{"compound": "ordered ZnSe0.25S0.75", "space_group": "P-43m, #215", "system": "magnesium at an interstitial site, alloy with ordered site occupancies", "method": "r2SCAN meta-GGA", "minimum Mg–S interatomic distance in charge state +2 [angstrom]": 2.63}